{"formula": "H-saturated Si(001)-(2×1) surface", "case": "reaction CH3(g) + H* → CH4(g) (abstraction by a radical) at a surface Ge atom next to Si, A_cell = 2.36 nm²", "xc": "transition-state theory on HSE06-D3(BJ)//r²SCAN+rVV10", "remark": "r2SCAN+rVV10 missed its lab check on barriers", "log10 of the number of barrier crossings per second per free site from the gas at 1 Torr and 400 °C": 4.7, "log10 of the number of barrier crossings per second per free site from the gas at 1 Torr and 600 °C": 4.7, "log10 of the number of barrier crossings per second per free site from the gas at 1 Torr and 800 °C": 4.7, "log10 of the number of barrier crossings per second per free site from the gas at 1 Torr and 1000 °C": 4.8}
{"formula": "(100)-oriented HfF4 surface", "case": "ligand transfer F* + SiCl3(CH3) → Cl* + SiFCl2(CH3), which hands Cl to a top Hf atom (originally bonded to 6 F), 1.52 nm² slab cell", "xc": "transition-state theory on ωB97M-V//r²SCAN+rVV10", "remark": "r2SCAN+rVV10 missed its lab check on barriers", "common logarithm of the reaction frequency per free site in s⁻¹ at 150 °C, gas supplied at 1 Torr": -2.0, "common logarithm of the reaction frequency per free site in s⁻¹ at 250 °C, gas supplied at 1 Torr": -1.6, "common logarithm of the reaction frequency per free site in s⁻¹ at 350 °C, gas supplied at 1 Torr": -1.4, "log10 of the rate coefficient in s⁻¹ for crossing the activation barrier from the adsorbed state, 150 °C": 1.5, "log10 of the rate coefficient in s⁻¹ for crossing the activation barrier from the adsorbed state, 250 °C": 3.5, "log10 of the rate coefficient in s⁻¹ for crossing the activation barrier from the adsorbed state, 350 °C": 4.8}
{"formula": "amorphous Al2O3 with 7.2 F per nm²", "case": "ligand transfer F* + SiCl(CH3)3 → Cl* + SiF(CH3)3, which hands Cl to a top Al atom (originally bonded to 2 O and 2 F), 1.11 nm² cell", "xc": "transition-state theory on ωB97M-V//r²SCAN+rVV10", "remark": "r2SCAN+rVV10 missed its lab check on barriers; one patch of a glass that a learned potential made; the barrier may be largely the molecule's release from another site; the surface is metastable, as it has a lower form", "common logarithm of the reaction frequency per free site in s⁻¹ at 150 °C, gas supplied at 1 Torr": -2.5, "common logarithm of the reaction frequency per free site in s⁻¹ at 250 °C, gas supplied at 1 Torr": -2.0, "common logarithm of the reaction frequency per free site in s⁻¹ at 350 °C, gas supplied at 1 Torr": -1.7, "log10 of the rate coefficient in s⁻¹ for crossing the activation barrier from the adsorbed state, 150 °C": -0.1, "log10 of the rate coefficient in s⁻¹ for crossing the activation barrier from the adsorbed state, 250 °C": 2.1, "log10 of the rate coefficient in s⁻¹ for crossing the activation barrier from the adsorbed state, 350 °C": 3.6}
{"formula": "2×1 reconstruction of the clean Ge(001) surface", "case": "reaction Si2Cl6(g) → Si2Cl5* + Cl* (dissociative adsorption; the two halves go to facing atoms of two dimer rows) at whichever two nearby dimer atoms give the lowest path (bare Ge and bare Ge), in-plane supercell area 2.56 nm²", "xc": "transition-state theory on r²SCAN+rVV10", "remark": "this method missed its lab check on barriers", "log10 of the number of barrier crossings per second per free site from the gas at 1 Torr, 300 °C": 3.5, "log10 of the number of barrier crossings per second per free site from the gas at 1 Torr, 400 °C": 3.0, "log10 of the number of barrier crossings per second per free site from the gas at 1 Torr, 500 °C": 2.6, "log10 of the rate constant in s⁻¹ from the start of the path at 300 °C": 11.2, "log10 of the rate constant in s⁻¹ from the start of the path at 400 °C": 11.4, "log10 of the rate constant in s⁻¹ from the start of the path at 500 °C": 11.5}
{"formula": "Ge(001)-(2×1)-H surface", "case": "reaction Si2H6(g) + H* → Si2H5* + H2(g) (exchange with a surface group; the molecule's Si atom gives one of its own H atoms to the leaving group, and takes the surface's) at a surface Sn atom next to Ge, in-plane supercell area 2.56 nm²", "xc": "transition-state theory on ωB97M-V//r²SCAN+rVV10 with a CCSD(T) cluster correction", "remark": "not checked against measurements", "log10 of the number of barrier crossings per second per free site from the gas at 1 Torr, 300 °C": -13.5, "log10 of the number of barrier crossings per second per free site from the gas at 1 Torr, 400 °C": -10.9, "log10 of the number of barrier crossings per second per free site from the gas at 1 Torr, 500 °C": -9.0, "lg(k/s⁻¹), adsorbed state → TS, at 300 °C": -6.4, "lg(k/s⁻¹), adsorbed state → TS, at 400 °C": -3.4, "lg(k/s⁻¹), adsorbed state → TS, at 500 °C": -1.1}
{"formula": "Cl-terminated Si(100)-(2×1) (one Cl per dimer atom)", "case": "etch step (*Si)2(*SiCl)SiCl + HCl(g) → (*Si)(*SiCl)SiCl2 + *SiH (HCl breaking the Si-Si back bond; doped with As; As in place of a subsurface Si, two bonds from the site), A_cell = 1.18 nm²", "xc": "transition-state theory on RPBE//r²SCAN+rVV10", "remark": "r2SCAN+rVV10 missed its lab check on barriers; a lower path may exist; a state is metallic, and so sensitive to the k-mesh; for very heavy doping, and the dopant's effect is uncertain by about 0.1 eV; other bonds change too", "decadic logarithm of the barrier-crossing frequency per vacant site in s⁻¹ from the gas at 1 Torr and 25 °C": -34.7, "decadic logarithm of the barrier-crossing frequency per vacant site in s⁻¹ from the gas at 1 Torr and 250 °C": -18.6, "decadic logarithm of the barrier-crossing frequency per vacant site in s⁻¹ from the gas at 1 Torr and 600 °C": -9.9}
{"formula": "(0001) surface of β-Si3N4 covered with NH2 (6.0 nm⁻²) and NH (6.0 nm⁻²)", "case": "reaction N-WF3(NH2)2* + NH3 → N-WF2(NH2)3* + HF (co-reactant's ligand exchange; following N-H* + WF6 → N-WF5* + HF and then N-WF5* + NH3 → N-WF4(NH2)* + HF and then N-WF4(NH2)* + NH3 → N-WF3(NH2)2* + HF; the grafted W is bonded to one N of the surface; one surface proton has also moved), A_cell = 1.50 nm²", "xc": "transition-state theory on RPBE//r²SCAN+rVV10", "remark": "r2SCAN+rVV10 missed its lab check on barriers; a higher saddle may lie on the way; the products lie above the transition state; this method's largest rise lies between other states", "log10 of the number of barrier crossings per second per free site from the gas at 1 Torr and 100 °C": -6.4, "log10 of the number of barrier crossings per second per free site from the gas at 1 Torr and 200 °C": -4.5, "log10 of the number of barrier crossings per second per free site from the gas at 1 Torr and 300 °C": -3.1, "log10 of the number of barrier crossings per second per free site from the gas at 1 Torr and 400 °C": -2.2}
{"formula": "NH-terminated TiN(111) with NH at every N site of the next layer", "case": "reaction N-TiF3* + NH3 → N-TiF2(NH2)* + HF (co-reactant's ligand exchange; following N-H* + TiF4 → N-TiF3* + HF; the grafted Ti is bonded to one N of the surface), in-plane supercell area 0.93 nm²", "xc": "transition-state theory on RPBE//r²SCAN+rVV10", "remark": "r2SCAN+rVV10 missed its lab check on barriers; the products lie above the transition state", "log10 of the number of barrier crossings per second per free site from the gas at 1 Torr, 100 °C": -14.6, "log10 of the number of barrier crossings per second per free site from the gas at 1 Torr, 200 °C": -11.1, "log10 of the number of barrier crossings per second per free site from the gas at 1 Torr, 300 °C": -8.9, "log10 of the number of barrier crossings per second per free site from the gas at 1 Torr, 400 °C": -7.2}
{"formula": "otherwise H-covered Si0.25Ge0.75(001)-2×1, strained to the lattice of Si (−3.0%)", "case": "reaction Ge2H6(g) → GeH3* + GeH3* (dissociative adsorption) at the two atoms of one dimer (bare Si and bare Si), 2.36 nm² cell", "xc": "transition-state theory on r²SCAN+rVV10", "remark": "this method missed its lab check on barriers; a lower path may exist; one random arrangement of the alloy", "log10 of the number of barrier crossings per second per free site from the gas at 1 Torr, 300 °C": -0.1, "log10 of the number of barrier crossings per second per free site from the gas at 1 Torr, 400 °C": 0.1, "log10 of the number of barrier crossings per second per free site from the gas at 1 Torr, 500 °C": 0.3, "lg(k/s⁻¹), adsorbed state → TS, at 300 °C": 6.6, "lg(k/s⁻¹), adsorbed state → TS, at 400 °C": 7.5, "lg(k/s⁻¹), adsorbed state → TS, at 500 °C": 8.1}
{"formula": "clean InAs(110)", "case": "reaction As(CH3)3(g) → As(CH3)2* + CH3* (dissociative adsorption; As(CH3)2 goes to the As atom and CH3 to the In atom) at two bonded surface atoms (bare In and bare As), 1.57 nm² cell", "xc": "transition-state theory on r²SCAN+rVV10", "remark": "this method missed its lab check on barriers; a lower path may exist", "log10 of the number of barrier crossings per second per free site from the gas at 1 Torr, 400 °C": -8.8, "log10 of the number of barrier crossings per second per free site from the gas at 1 Torr, 550 °C": -6.8, "log10 of the number of barrier crossings per second per free site from the gas at 1 Torr, 700 °C": -5.3, "lg(k/s⁻¹), adsorbed state → TS, at 400 °C": -4.5, "lg(k/s⁻¹), adsorbed state → TS, at 550 °C": -1.2, "lg(k/s⁻¹), adsorbed state → TS, at 700 °C": 1.1}
{"formula": "diamond(100)-(2×1) with 1 H per dimer carbon (2 per dimer)", "case": "etch step (*C)2(*CH)CH + HCl(g) → (*C)(*CH)CHCl + *CH (HCl breaking the C-C back bond), A_cell = 1.01 nm²", "xc": "transition-state theory on HSE06-D3(BJ)//r²SCAN+rVV10 with a CCSD(T) cluster correction", "remark": "r2SCAN+rVV10 missed its lab check on barriers", "decadic logarithm of the barrier-crossing frequency per vacant site in s⁻¹ from the gas at 1 Torr and 25 °C": -69.8, "decadic logarithm of the barrier-crossing frequency per vacant site in s⁻¹ from the gas at 1 Torr and 250 °C": -38.7, "decadic logarithm of the barrier-crossing frequency per vacant site in s⁻¹ from the gas at 1 Torr and 600 °C": -22.2, "log₁₀[k(25 °C)/s⁻¹] for reaction from the adsorbed complex": -63.5}
{"formula": "α-cristobalite SiO2(101) surface with a single-silanol density of 4.9 nm⁻²", "case": "reaction O-Fe(C5H5)* + N2H4 → O-Fe(NHNH2)* + CpH (co-reactant's ligand exchange; following O-H* + FeCp2 → O-Fe(C5H5)* + CpH; the grafted Fe is bonded to one O and one OH of the surface), in-plane supercell area 1.63 nm²", "xc": "transition-state theory on r²SCAN+rVV10", "remark": "this method missed its lab check on barriers; a lower path may exist; the products lie above the transition state", "log10 of the number of barrier crossings per second per free site from the gas at 1 Torr, 200 °C": -2.2, "log10 of the number of barrier crossings per second per free site from the gas at 1 Torr, 300 °C": -1.7, "log10 of the number of barrier crossings per second per free site from the gas at 1 Torr, 400 °C": -1.3, "lg(k/s⁻¹), adsorbed state → TS, at 100 °C": -5.0, "lg(k/s⁻¹), adsorbed state → TS, at 200 °C": -1.3, "lg(k/s⁻¹), adsorbed state → TS, at 300 °C": 1.1}
{"formula": "clean AlSb (110)", "case": "reaction Sb(CH3)3(g) → Sb(CH3)2* + CH3* (dissociative adsorption; Sb(CH3)2 goes to the Sb atom and CH3 to the Al atom) at two bonded surface atoms (bare Al and bare Sb), in-plane supercell area 1.61 nm²", "xc": "transition-state theory on RPBE//r²SCAN+rVV10", "remark": "r2SCAN+rVV10 missed its lab check on barriers; a higher saddle may lie on the way", "log10 of the number of barrier crossings per second per free site from the gas at 1 Torr, 400 °C": -8.6, "log10 of the number of barrier crossings per second per free site from the gas at 1 Torr, 550 °C": -6.7, "log10 of the number of barrier crossings per second per free site from the gas at 1 Torr, 700 °C": -5.4, "lg(k/s⁻¹), adsorbed state → TS, at 400 °C": 2.1, "lg(k/s⁻¹), adsorbed state → TS, at 550 °C": 4.3, "lg(k/s⁻¹), adsorbed state → TS, at 700 °C": 5.7}
{"formula": "4H-SiC(0001) fully terminated by OH on the top-layer Si atoms, one per atom", "case": "reaction O-H* + InMe3 → O-InMe2* + CH4 (first ligand exchange), A_cell = 0.98 nm²", "xc": "transition-state theory on HSE06-D3(BJ)//r²SCAN+rVV10 with a CCSD(T) cluster correction", "remark": "r2SCAN+rVV10 missed its lab check on barriers; on the hexagonally stacked one of this polytype's two terraces", "log10 of the number of barrier crossings per second per free site from the gas at 1 Torr and 100 °C": 0.0, "log10 of the number of barrier crossings per second per free site from the gas at 1 Torr and 200 °C": -0.1, "log10 of the number of barrier crossings per second per free site from the gas at 1 Torr and 300 °C": -0.2, "log10 of the number of barrier crossings per second per free site from the gas at 1 Torr and 400 °C": -0.2, "log10(kf/s⁻¹) at 100 °C starting from the adsorbed pre-reaction complex": 4.5, "log10(kf/s⁻¹) at 200 °C starting from the adsorbed pre-reaction complex": 6.1}
{"formula": "NH2/H-terminated AlN(10-10) (one NH2 per surface Al, one H per surface N)", "case": "reaction N-AlCl2* + NH2 → N-AlCl(NH2)* + Cl (ligand's substitution by a radical; following N-H* + AlCl3 → N-AlCl2* + HCl; the grafted Al is bonded to one N and two NH2 of the surface), A_cell = 0.93 nm²", "xc": "transition-state theory on HSE06-D3(BJ)//r²SCAN+rVV10", "remark": "not checked against measurements; a barrierless path may exist; the products lie above the transition state", "log10 of the number of barrier crossings per second per free site from the gas at 1 Torr and 100 °C": -2.3, "log10 of the number of barrier crossings per second per free site from the gas at 1 Torr and 200 °C": -1.2, "log10 of the number of barrier crossings per second per free site from the gas at 1 Torr and 300 °C": -0.4, "log10 of the number of barrier crossings per second per free site from the gas at 1 Torr and 400 °C": 0.1, "log10(kf/s⁻¹) at 100 °C starting from the adsorbed pre-reaction complex": 4.0, "log10(kf/s⁻¹) at 200 °C starting from the adsorbed pre-reaction complex": 5.5}
{"formula": "SrO termination of the clean tetragonal SrTiO3(001) surface", "case": "etch step CF4(g) → CF3 (on 1 O and 1 Sr) + F (on 4 Sr and 1 Ti), with the surface's Ti-O, Sr-O and Sr-O parted (CF4 breaking its C-F bond), 1.21 nm² slab cell", "xc": "transition-state theory on r²SCAN+rVV10", "remark": "not checked against measurements", "common logarithm of the reaction frequency per free site in s⁻¹ at 25 °C, gas supplied at 1 Torr": -18.4, "common logarithm of the reaction frequency per free site in s⁻¹ at 250 °C, gas supplied at 1 Torr": -9.5, "common logarithm of the reaction frequency per free site in s⁻¹ at 600 °C, gas supplied at 1 Torr": -4.5, "log10 of the rate coefficient in s⁻¹ for crossing the activation barrier from the adsorbed state, 25 °C": -12.6, "log10 of the rate coefficient in s⁻¹ for crossing the activation barrier from the adsorbed state, 250 °C": -2.0, "log10 of the rate coefficient in s⁻¹ for crossing the activation barrier from the adsorbed state, 600 °C": 3.7}